First-principles data

V_Si near the polar-face nitrided SiO2–4H-SiC interface, 5.8 Å into the 4H-SiC from interface 1, the Si face, (0001), of 4H-SiC against nitrided SiO2, at a site bonded to 4 C by r2SCAN (remark: one site in one model; the defect moves or rebonds away from this site; includes a wider rearrangement of the stack; the same calculation in HSE06 missed its lab check) => trap energy E_T − E_V for the +2/+1 transition, with E_V of 4H-SiC 0.97 eV, trap energy E_T − E_V for the +1/0 transition, with E_V of 4H-SiC 1.57 eV